Eu2(CN2)Cl2 (C2/m)
functional: r2SCAN
magnetic moment: 2.00 μB/atom

Sn4AsSeS2 (P2/m)
functional: r²SCAN+rVV10
per-atom electron population of the occupied Sn(5s) states: 1.8
occupied Sn 5s band centre relative to EF: -6.09 eV
per-atom electron population of the occupied Sn(5p) states: 1.8
per-atom electron population of the occupied As(4s) states: 1.6
occupied As 4s band centre relative to EF: -10.76 eV
per-atom electron population of the occupied As(4p) states: 3.7

Mg3Ag7Ga2 (I4/mmm)
functional: r2SCAN
orbital-resolved DOS at EF for Ag 4d (eV⁻¹ per Ag atom): 0.039
orbital-resolved DOS at EF for Ga 4s (eV⁻¹ per Ga atom): 0.073
orbital-resolved DOS at EF for Ga 4p (eV⁻¹ per Ga atom): 0.54

AgSnTeSe4 (Imma)
functional: r²SCAN+rVV10
Re εr at 633 nm wavelength: 15
dielectric loss factor ε″ at 633 nm wavelength: 13